First-principles data

- Pt₂Rh₃V₄ (C2/m, no. 12): r2SCAN resistivity times mean free path along worst axis 24.6 ×10⁻¹⁶ Ω m²
- BiTi₆Hf (Amm2, no. 38): r2SCAN resistivity times mean free path along worst axis 38.2 ×10⁻¹⁶ Ω m²